formula  method  result
Mo(NH2)F3 adsorbed on Mo/N-terminated β-Mo2N(001)  rev-vdW-DF2  d<sub>min</sub>(Mo_ads-Mo_surf) 2.75 Å; nearest-neighbour F_ads–Mo_surf distance 2.12 Å; nearest-neighbour N_ads–Mo_surf distance 2.16 Å; Mo-F bond length of the adsorbed species 2.04 Å; Mo-N bond length of the adsorbed species 2.06 Å; N-H bond length of the adsorbed species 1.03 Å
Mo(CO)₆ on Mo(111)  rev-vdW-DF2  d<sub>min</sub>(Mo_ads-Mo_surf) 2.83 Å; nearest-neighbour C_ads–Mo_surf distance 2.01 Å; nearest-neighbour O_ads–Mo_surf distance 2.04 Å; longest Mo-C bond length in the adsorbate 2.30 Å; longest C-O bond length in the adsorbate 1.38 Å